Computed values

La2ScTiGe2 [Immm] by DFT-r2SCAN -> calculated band gap 0.00 eV
Np2Te3 [Pnma] by DFT-HSE06 -> calculated band gap 0.00 eV
SrAl2ThO6 [I4/mmm] by DD-RSH-CAM with spin-orbit coupling -> calculated band gap 7.09 eV
Mg4GeS2 [Fd-3m] by DFT-HSE06 -> calculated band gap 1.63 eV
Ag2GeO3 [Cmc21] by DFT-HSE06 -> calculated band gap 1.19 eV; vs observed: Ag2GeO3 (phase not stated): band gap = 1.8 eV
Tb2TeS2 [Immm] by DFT-r2SCAN (remark: 4f levels left out) -> calculated band gap 2.16 eV
La7Cu8RhO16 [P-1] by r²SCANh -> calculated band gap 1.85 eV
Ba2HfO4 [I4/mmm] by DFT-r2SCAN -> calculated band gap 3.84 eV
CuAsO2 [Pbcm] by DFT-HSE06 -> calculated band gap 2.95 eV
Ca4In7RhO16 [Pm] by DFT-HSE06 -> calculated band gap 2.46 eV
YWPd6 [P4/mmm] by DFT-r2SCAN -> calculated band gap 0.00 eV
K2Ni2Si2O7 [P-31m] by r²SCANh -> calculated band gap 4.88 eV
Li2ZnGaAlS5 [C2] by DFT-HSE06 -> calculated band gap 4.24 eV
Cs11La13N2Se3S20 [Pm] by DFT-HSE06 -> calculated band gap 1.90 eV
AgSbO3 [Pn-3] by DFT-HSE06 -> calculated band gap 1.92 eV; vs observed: AgSbO3 (phase not stated): band gap = 2.3 eV
Gd2NH3 [Pn-3m] by DFT-HSE06 -> calculated band gap 0.63 eV
Ni3GaSn2 [P6/mmm] by DFT-r2SCAN -> calculated band gap 0.00 eV
K2CN2 [C2/m] by DFT-HSE06 -> calculated band gap 4.74 eV
MgAl2O4 [Cm] by DFT-HSE06 -> calculated band gap 7.03 eV
La2GeTe [R-3m] by DFT-HSE06 -> calculated band gap 0.00 eV
BAs3O6 [P1] by DFT-HSE06 -> calculated band gap 5.59 eV
ZrSnO3 [R-3] by DFT-HSE06 -> calculated band gap 3.16 eV
(CPSF6)(C2PF6)(C2SF6)14 [P1] by r²SCAN+rVV10 -> calculated band gap 1.67 eV
K4(HNO3)3(NO3)4 [P1] by r²SCAN+rVV10 -> calculated band gap 2.91 eV
Sb2Se3 [P21/c] by DFT-HSE06 -> calculated band gap 1.46 eV; vs observed: Sb2Se3 (phase not stated): band gap = 1.2 eV (direct, approximate)
inverse spinel Zn2SnO4 [Imma] by r²SCANh -> calculated band gap 2.57 eV
Hg(NO3)I [Pnma] by DFT-HSE06 -> calculated band gap 3.69 eV
ZnAl2SiAs4 [I-4] by DFT-HSE06 -> calculated band gap 1.82 eV
BiP9 [P21/c] by DFT-HSE06 -> calculated band gap 2.13 eV
YBiW2N6 [R3] by DFT-HSE06 -> calculated band gap 2.09 eV
LiGaGe3P4 [P21/m] by DFT-r2SCAN -> calculated band gap 0.00 eV
MgB12 [Fm-3m] by DFT-HSE06 -> calculated band gap 1.05 eV